DFT results

In$_2$Al$_2$BAs$_5$ (R3m), In-site Hf (site 2 of 2), 1/8 substitution by LDA (remark: doubtful) => total spin moment m$_s$ of the cell 0.005 μ_B, max. atomic spin moment m$_s$ 0.002 μ_B
scheelite-type calcium molybdenum oxide (I4$_1$/a), Ca-site Rh, 1/8 substitution by r2SCAN => total spin moment m$_s$ of the cell 3 μ_B, max. atomic spin moment m$_s$ 2.363 μ_B
Sr2AlNbO6 (Fm-3m), P substituting for O, 1 in 24 by PBEsol => total spin moment m$_s$ of the cell 1 μ_B, max. atomic spin moment m$_s$ 0.314 μ_B
bismuth orthosilicate (I$\bar{4}$3d), Si-site Cu, 1/6 substitution by r2SCAN => total spin moment m$_s$ of the cell 1 μ_B, max. atomic spin moment m$_s$ 0.128 μ_B
ordered MoS$_{1.5}$Te$_{0.5}$ (Pmc2$_1$), neutral Mo antisite on the Te site, cell size N$_{atoms}$ = 24 by TM => total spin moment m$_s$ of the cell 2 μ_B, max. atomic spin moment m$_s$ 1.769 μ_B
TiCoPtAl (R3m), Ni substituting for Pt, 1 in 8 by MS0 => total spin moment m$_s$ of the cell 0.003 μ_B, max. atomic spin moment m$_s$ 1.660 μ_B
ordered Ga$_{0.5}$Al$_{0.5}$P$_{0.75}$As$_{0.25}$ (Cmm2), neutral Al antisite on the As site, cell size N$_{atoms}$ = 32 by PBEsol (remark: doubtful: the moment doesn't fit the electron count, so bands are partly filled on this k-mesh) => total spin moment m$_s$ of the cell 0.889 μ_B, max. atomic spin moment m$_s$ 0.135 μ_B
Cs$_2$TeCl$_4$I$_2$ (I4/mmm), neutral I antisite on the Te site, cell size N$_{atoms}$ = 36 by mBEEF => total spin moment m$_s$ of the cell 1.001 μ_B, max. atomic spin moment m$_s$ 0.251 μ_B
Pb2CoWO6 (C2/m), Cr substituting for Co, 1 in 4 by r²SCAN+rVV10 (remark: not the ground state) => total spin moment m$_s$ of the cell 11 μ_B, max. atomic spin moment m$_s$ 2.576 μ_B
InSe$_3$ (P1), Se-site Bi (site 6 of 6), 2.78% Bi substitution by LDA => total spin moment m$_s$ of the cell 1 μ_B, max. atomic spin moment m$_s$ 0.292 μ_B
geikielite (magnesium metatitanate), Ti-site Co, 1/8 substitution by r²SCAN+rVV10 => total spin moment m$_s$ of the cell 5 μ_B, max. atomic spin moment m$_s$ 3.188 μ_B
MgMnC$_2$O$_6$ (R$\bar{3}$), neutral missing C atom, cell size N$_{atoms}$ = 40 by PBEsol => total spin moment m$_s$ of the cell 16 μ_B, max. atomic spin moment m$_s$ 4.154 μ_B